{"formula": "In2Te3", "sg": "P61", "xc": "r2SCAN+rVV10", "rigidity modulus [GPa]": 12, "Young's modulus [GPa]": 30}
{"formula": "chalcopyrite ZnSnP2", "sg": "I-42d", "xc": "r²SCAN", "rigidity modulus [GPa]": 44, "Young's modulus [GPa]": 109}
{"formula": "TiNb₃Se₆", "sg": "P6₃22", "xc": "r2SCAN+rVV10", "rigidity modulus [GPa]": 61, "Young's modulus [GPa]": 148}
{"formula": "CsFe₂O₄", "sg": "P6₃22", "xc": "r2SCAN+U", "rigidity modulus [GPa]": 18, "Young's modulus [GPa]": 48}